Calculated properties

Si(100)-(2×1), with one NH2 and one H on each dimer, and every NH2 on the same side of the row versus methylated amorphous SiO2 (a model of SiOCH), with 2.8 Si-CH3 and 1.4 OH per nm², initial uptake of tricarbonyl(2,3-dimethylbutadiene)ruthenium with no inhibitor, precursor at 10 Pa / transition-state theory on optB88-vdW//r2SCAN+rVV10 (no better than guessing on published processes) (remark: r2SCAN+rVV10 missed its lab check on sticking probabilities; first steps on ideal surfaces, not a film's selectivity; one patch of a glass that a learned potential made; the slab may have a lower form; this approach missed its lab check on selectivity; uptake on SiOCH may be too low) / log₁₀ uptake-rate ratio, nitrided Si to SiOCH, at 150 °C: -4.5